Simulation summary

Crystal & Space group & Case & Functional & Average distance between Ti and its 6 nearest neighbours [Å] & Average distance between Ru and its 6 nearest neighbours [Å] \\
\hline
RuTiZrHfN$_{4}$ & P2/m, #10 & superlattice, 1/1 stacking & r²SCAN & 2.199 & 2.198 \\